Simulation summary

[r²SCAN] orthorhombic Pt2GeSi (Pmc2_1), neutral Pt vacancy (VPt) (next to 4 Ge, 4 Pt and 2 Si), 32-atom simulation cell: density of states N(E) averaged over approximately E_F ± 0.4 eV = 0.242 states/eV per atom
[r²SCAN] trigonal TaWSi2C4 (P3m1): density of states N(E) averaged over approximately E_F ± 0.4 eV = 0.339 states/eV per atom
[TPSS] orthorhombic TiVWMoS8 (Pmm2) (remark: doubtful: the average over energy may be far from the value at the Fermi level itself, and can even change the other way): density of states N(E) averaged over approximately E_F ± 0.4 eV = 0.475 states/eV per atom
[GGA-PBEsol] A15 Mo3Os (Pm-3n), Au substituting for Os, 1 in 8: density of states N(E) averaged over approximately E_F ± 0.4 eV = 0.962 states/eV per atom
[optB88-vdW] trigonal HfPtSe2Te2 (P3m1), Bi incorporated on the Te sublattice (BiTe) (next to 3 Pt), 1 of 8 replaced: density of states N(E) averaged over approximately E_F ± 0.4 eV = 0.319 states/eV per atom
[DFT-LDA] Nb5S8 (C2/m): density of states N(E) averaged over approximately E_F ± 0.4 eV = 0.418 states/eV per atom
[GGA-PBE] monoclinic TaNbSi4 (P2): density of states N(E) averaged over approximately E_F ± 0.4 eV = 0.310 states/eV per atom
[r2SCAN+rVV10] trigonal TaWS3Te (P3m1), neutral interstitial W (W(i)), 24-atom simulation cell: density of states N(E) averaged over approximately E_F ± 0.4 eV = 0.350 states/eV per atom
[GGA-PBE] rhombohedral InGaTe2 (R-3m): density of states N(E) averaged over approximately E_F ± 0.4 eV = 0.369 states/eV per atom
[PW91] AgO (P42/mmc) (remark: doubtful: the average over energy may be far from the value at the Fermi level itself, and can even change the other way): density of states N(E) averaged over approximately E_F ± 0.4 eV = 0.486 states/eV per atom
[DFT-LDA] ZrMoS4 (P-6m2), Se substituting for S (next to 3 Mo), 1 in 16 (remark: doubtful): density of states N(E) averaged over approximately E_F ± 0.4 eV = 0.199 states/eV per atom
[MS2] SrAl2Si2 (P-3m1), Cd substituting for Al, 1 in 12: density of states N(E) averaged over approximately E_F ± 0.4 eV = 0.144 states/eV per atom
[GGA-PBEsol] rhombohedral CuInSTe (R3m): density of states N(E) averaged over approximately E_F ± 0.4 eV = 0.279 states/eV per atom
[GFN1-xTB (tight binding)] CdI2-type PtSe2, S incorporated on the Se sublattice (SSe), 1 of 18 replaced: density of states N(E) averaged over approximately E_F ± 0.4 eV = 0.329 states/eV per atom
[GGA-PBE] HfNi5 (F-43m) (remark: doubtful): density of states N(E) averaged over approximately E_F ± 0.4 eV = 1.083 states/eV per atom
[GGA-PBE] C40 NbSi2 (P6222), As substituting for Si, 16.7% As: density of states N(E) averaged over approximately E_F ± 0.4 eV = 0.318 states/eV per atom
[GGA-PBE] fluorite-type CoSi2, Ge incorporated on the Si sublattice (GeSi), dopant: Ge, 12.5% (remark: doubtful: the k-mesh, or the interpolation on it, may be too coarse): density of states N(E) averaged over approximately E_F ± 0.4 eV = 0.363 states/eV per atom
[GGA-PBEsol] La2C3 (I-43d): density of states N(E) averaged over approximately E_F ± 0.4 eV = 0.641 states/eV per atom
[DFT-LDA] monoclinic Ta3Nb2 (C2/m), Mo incorporated on the Ta sublattice (MoTa) (site 2 of 2), 1 of 15 replaced: density of states N(E) averaged over approximately E_F ± 0.4 eV = 1.219 states/eV per atom
[GGA-PBEsol] trigonal MoN (P3m1), neutral N vacancy (VN), 36-atom simulation cell: density of states N(E) averaged over approximately E_F ± 0.4 eV = 0.475 states/eV per atom
[GGA-PBE] orthorhombic HfRu2IrO8 (Pmmm): density of states N(E) averaged over approximately E_F ± 0.4 eV = 0.567 states/eV per atom
[GGA-PBE] Nb2CS2, free-standing 2D crystal: density of states N(E) averaged over approximately E_F ± 0.4 eV = 0.273 states/eV per atom
[DFT-LDA] monoclinic Hf6C5 (C2/m): density of states N(E) averaged over approximately E_F ± 0.4 eV = 0.230 states/eV per atom
[GGA-PBE] tetragonal LaRu2As2 (I4/mmm): density of states N(E) averaged over approximately E_F ± 0.4 eV = 0.536 states/eV per atom